First-principles data

HSE06 predicts that an adatom of H on free-standing monolayer MoS2 (2H) under 2% biaxial tension (remark: such sites, shapes and spins missed their lab check) has a height of the H atom above the outermost atomic plane (q = 0) of 1.12 Å, a Bader charge of the H atom in charge state 0 of 0.03 e, a total magnetic moment (spin only) in charge state -1 of 0.0 μ_B, a minimum H–S distance for defect charge -1 of 1.39 Å, a height of the H atom above the outermost atomic plane (q = -1) of 1.09 Å and a Bader charge of the H atom in charge state -1 of -0.04 e. r2SCAN predicts that a Zn atom (bonded to 4 O; to 5 O without the defect; 3.51 Å from the defect) at interstitial H (charge +1; as a hydroxyl; nearest metals Zn at 2.2 Å, Zn at 2.3 Å, In at 2.4 Å, Zn at 2.8 Å and In at 2.9 Å) in amorphous In-Zn oxide (In:Zn = 1:1) (remark: not checked against measurements; a learned potential made the glass; without the cell's charged background, about 0.2 eV higher per unit of positive charge; with the core hole its sign may differ) has an initial-state ΔBE(Zn 1s) vs. the Zn mean in the defect-free film of -0.04 eV and a Zn 1s BE shift (initial state only, same atom, defective minus pristine) of 0.25 eV.